Crystal & Case & Functional & Remark & Result \\
\hline
HfO$_{2}$:Ca,Nb (6.25 and 12.5 cat%, respectively) in the monoclinic P21/c phase & stress-free, Hf$_{26}$Nb$_{4}$Ca$_{2}$O$_{64}$ SQS supercell, one configuration & DFT-HSE06 & not checked against measurements & calculated band gap (counting any defect levels) 4.6 eV \\
amorphous indium zinc oxide with an atomic In:Zn ratio of 1:5 & Zn atom (bonded to 4 O at 1.93 to 2.00 Å), undefected host, quenched structure no. 4 & HSE06 on r²SCAN geometries & such values missed their lab check; a learned potential made the glass; the sign means little, as η is near 1 & ⁶⁷Zn NQCC (C_Q) -17.3 MHz \\